{"formula": "L12 CuAu₃", "case": "Hf substituting for Au (Hf_Au), Hf doping level: 16.7%", "xc": "LDA", "D(E) averaged from about 0.4 eV below to about 0.4 eV above EF [states/eV per atom]": 0.552}
{"formula": "monoclinic Ti₃Nb₂C₅", "sg": "C2/m, #12", "case": "(100) slab, 13.3 Å thick film", "xc": "r2SCAN", "avg. NN distance rNN [Å]": 2.098, "slab thickness between the outermost nuclei [Å]": 12.19, "shortest interatomic distance [Å]": 1.999}
{"formula": "orthorhombic Zn₂NI", "sg": "Pnma, #62", "case": "(100) slab, 9.5 Å thick film", "xc": "PBEsol", "E_vac − E_CBM [eV]": 4.29}
{"formula": "HfCuAl2", "sg": "P4/mmm", "case": "Ti substituting for Hf, 1 in 8", "xc": "r2SCAN", "energy of substitution [eV]": 0.00}
{"formula": "tetragonal SnAu₂Lu₂", "sg": "P4₂/mnm, #136", "case": "(100) slab, 11.6 Å thick film", "xc": "PBEsol", "work function φ [eV]": 3.74}
{"formula": "monoclinic Ga₃In₃STe₅", "sg": "Cm, #8", "case": "two-dimensional (2D) nanosheet, 1 ML", "xc": "LDA", "calculated Eg [eV]": 1.10}
{"formula": "trigonal RhKSe₂", "sg": "P3̄m1, #164", "case": "(101̄0) slab, 16.5 Å thick film", "xc": "PBEsol", "calculated minimum direct band gap [eV]": 0.384}
{"formula": "tetragonal Al₂Co₃Ni", "sg": "P4/mmm, #123", "xc": "PBEsol+DMFT", "largest long-lived d-shell local moment in the paramagnetic state [Bohr magnetons]": 0.501, "maximum instantaneous local moment of a d shell [Bohr magnetons]": 1.459, "m*/m_band": 1.971}
{"formula": "triclinic In₃Sc₃Sb₂Te₄", "sg": "P1̄, #2", "xc": "MGGAC", "D(E) averaged from about 0.4 eV below to about 0.4 eV above EF [states/eV per atom]": 0.254}
{"formula": "monoclinic SnHfO₄", "sg": "P2/c, #13", "xc": "PBEsol", "ΔEf [eV/atom]": -2.62}
{"formula": "monoclinic GaCuMg₄", "sg": "C2/c, #15", "case": "(001) slab, 9.5 Å thick film", "xc": "LDA", "calculated Eg [eV]": 0.00}
{"formula": "tetragonal VTi₂CN₂", "sg": "I4/mmm, #139", "case": "(110) slab, 8.3 Å thick film", "xc": "r2SCAN", "work function φ [eV]": 3.28}
{"formula": "cubic Ir₂MnHf", "sg": "Fm3̄m, #225", "case": "(110) slab, 8.9 Å thick film", "xc": "PBEsol", "net magnetization [μ_B/atom]": 1.02}
{"formula": "tetragonal In₂CuAsS₂", "sg": "I4̄m2, #119", "case": "Se substituting for S (Se_S), 1 of 10 replaced", "xc": "PET-OMAD-S (machine-learned potential)", "energy of substitution [eV]": 0.16}
{"formula": "CoNi2AuN", "sg": "P4/mmm", "case": "Zn substituting for Co, 1 in 6", "xc": "PBEsol+DMFT", "largest long-lived d-shell local moment in the paramagnetic state [Bohr magnetons]": 1.257, "maximum instantaneous local moment of a d shell [Bohr magnetons]": 1.703}
{"formula": "trigonal Ta₆Mg₃O₁₁", "sg": "P3̄m1, #164", "case": "Se substituting for O (Se_O) (next to 4 Ta), 1 of 22 replaced", "xc": "r2SCAN", "cell length a [Å]": 6.144, "unit-cell parameter c [Å]": 7.504, "average distance from the impurity site to the 4 nearest atoms [Å]": 2.458, "volume change per atom [%]": 2.991}